First-principles data

Task: estimate the r²SCAN result for the InPS$_{4}$ (001) surface (space group I$\bar{4}$, #82) (top layer half a plane of In, then 2 S).
Answer: calculated gap at face 1.83 eV

Q: What does HSE06 give for a N substitutional on O (NO) in Fr$_{3}$LuO$_{8}$P$_{2}$ (space group P$\bar{3}$m1, #164) (site 6i at 0.19 0.81 0.64)?
A: The transition level above valence band (+1/0) is 1.42 eV, the transition level below conduction band (+1/0) is 4.66 eV, the transition level above valence band (0/-1) is 2.72 eV and the transition level below conduction band (0/-1) is 3.36 eV.

Q: What does r²SCAN give for ordered In$_{1.5}$Al$_{0.5}$O$_{3}$ (space group R$\bar{3}$, #148)?
A: The formation energy is -2.19 eV/atom.

Q: What does HSE06 give for the CsErS$_{4}$Si (001) surface (space group P2$_{1}$2$_{1}$2$_{1}$, #19) (top layer Cs, then S, from the bulk band edges) (remark: 4f levels left out)?
A: The electron affinity is 0.30 eV.

Q: What does r²SCAN give for Hf and Ti on each other's sites in Ba4HfTi3O12 (space group I4mm) (charge: 0) (remark: Another defect let the crystal relax to a form that is 4 meV per atom lower, so the crystal is unstable at 0 K, and these numbers are for the undistorted form)?
A: The energy to exchange two nearby atoms is 0.06 eV.

Q: What does r²SCAN give for the langasite-type Ge$_{2}$La$_{3}$O$_{14}$SbZn$_{3}$ (01$\bar{1}$1) surface (top layer O, then Zn, from the bulk band edges)?
A: The electron affinity is 3.46 eV.

Task: estimate the r²SCAN result for a neutral missing O atom (VO) in bismuth scandate (space group Pnma, #62) (site 8d at 0.01 0.65 0.47, O-rich).
Answer: unrelaxed formation energy 5.01 eV and change of net moment 0.0 μB

Q: What does r2SCAN with HSE06 band edges give for an interstitial Cu atom (Cu$_\text{i}$) in rock salt potassium hydride?
A: The unpaired electrons (charge +3) is 0.00, the unpaired electrons (charge +2) is 1, the unpaired electrons (charge +1) is 0.00 and the unpaired electrons (charge -1) is 0.00.

Q: What does RPA+ on HSE06's orbitals give for Pt$_\text{i}$ migration in aluminum oxide (corundum, charge state 0) (remark: r2SCAN's barrier changed by +0.32 eV from the smaller supercell to the larger, so it may not be converged in the cell's size; r2SCAN's value in the smaller cell, where this and the later corrections are taken, differs from the larger cell's by 0.31 eV; this method missed its lab check)?
A: The migration barrier (in all three dimensions) is 1.25 eV.

Q: What does r2SCAN+rVV10 give for a self-trapped electron in Pb2Ti3O8 (space group C2/m)?
A: The trapping energy is 0.34 eV, the level below conduction band is 0.98 eV and the distortion energy is 0.64 eV.

Q: What does r2SCAN with HSE06 band edges give for a Sb substitutional on Si (SbSi) in beta-silicon nitride?
A: The unpaired electrons (charge +1) is 0.00, the unpaired electrons (charge -1) is 0.00, the unpaired electrons (charge -2) is 1 and the unpaired electrons (charge -3) is 0.00.

Q: What does r2SCAN+rVV10 give for the (110) surface of Ga2Te5 (space group I4/m) (ending in half a plane of Te over Te and Te, from the bulk band edges)?
A: The electron affinity is 4.06 eV.

Q: What does HSE06 give for a Mn substitutional on Sc (MnSc) in zircon-type scandium phosphate (remark: further charges may be stable)?
A: The transition level above valence band (+1/0) is 0.40 eV, the transition level below conduction band (+1/0) is 6.30 eV, the transition level above valence band (0/-1) is 1.61 eV and the transition level below conduction band (0/-1) is 5.09 eV.

Q: What does r2SCAN+rVV10 with HSE06 band edges give for a Ba-on-In antisite (BaIn) in BaIn$_{2}$Se$_{4}$ (space group Fddd, #70) (site 32h at 0.09 0.3 0.25) (remark: further charges may be stable)?
A: The transition level above valence band (0/-1) is 1.03 eV and the transition level below conduction band (0/-1) is 1.64 eV.

Task: estimate the HSE06 result for O vacancy in CsBaB3O6 (space group P321) (site 6g at 0.09 0.5 0.7) (remark: further charges may be stable).
Answer: transition level above valence band (+2/0) 2.87 eV and transition level below conduction band (+2/0) 2.79 eV

Task: estimate the r2SCAN with HSE06 band edges result for the O self-interstitial (O$_\text{i}$) in ordered Hf$_{0.75}$Zr$_{0.25}$O$_{2}$ (space group P$\bar{1}$, #2).
Answer: transition level above valence band (+2/+1) 0.67 eV, transition level below conduction band (+2/+1) 4.85 eV, transition level above valence band (+1/0) 0.99 eV, transition level below conduction band (+1/0) 4.52 eV, transition level above valence band (0/-2) 2.29 eV and transition level below conduction band (0/-2) 3.22 eV

Q: What does r²SCAN give for the (22-1) surface of YAg(CO3)2 (space group C2/c) (ending in O over O and 2 O)?
A: The outer atoms move out from slab middle (O) is 0.01 Å.

Task: estimate the r2SCAN with HSE06 band edges result for a N substitutional on O (NO) in AgAlGe$_{2}$O$_{6}$ (space group C2/c, #15) (site 8f at 0.15 0.46 0.47, in equilibrium with the phases into which the crystal would decompose) (remark: further charges may be stable).
Answer: formation energy with Fermi level at valence band top (charge +1) 5.07 eV, formation energy with Fermi level at valence band top (charge 0) 4.36 eV and formation energy with Fermi level at valence band top (charge -1) 5.94 eV

Q: What does r²SCAN give for the AlBeLa$_{3}$S$_{7}$ (10$\bar{1}$0) surface (space group P6$_{3}$, #173) (top layer half a plane of Al, then S)?
A: The surface energy is 0.70 J/m2.

Task: estimate the HSE06 result for an interstitial F atom complexed with an interstitial O atom (F$_\text{i}$–O$_\text{i}$) in zinc blende Si$_{0.5}$Ge$_{0.5}$ (an ordered alloy) (remark: F_i can rearrange into a lower defect).
Answer: binding energy (positive if they attract) (F_i(-1) + O_i(0) → F_i–O_i(-1)) 0.60 eV

Task: estimate the HSE06 result for a Mo substitutional on vanadium (Mo$_\text{V}$) in alpha-vanadium(V) oxide (remark: further charges may be stable).
Answer: emission width at 300 K (hole capture at charge 0) 0.66 eV

Task: estimate the r2SCAN with HSE06 band edges result for the O self-interstitial (O$_\text{i}$) in titanium orthosilicate (space group F$\bar{4}$3m, #216).
Answer: unpaired electrons (charge +1) 1, unpaired electrons (charge 0) 0.00, unpaired electrons (charge -1) 1 and unpaired electrons (charge -2) 0.00

Task: estimate the r²SCAN result for the rubidium fluorosulfite (11$\bar{1}$) surface (space group P2$_{1}$/m, #11) (top layer O, then SF).
Answer: surface energy 0.13 J/m2

Task: estimate the r²SCAN result for the CsCl-type LaZn (100) surface (top layer Zn, then La and, on the other side, top layer La, then Zn).
Answer: mean surface energy 1.10 J/m² and mean tensile surface stress averaged over directions 0.5 N/m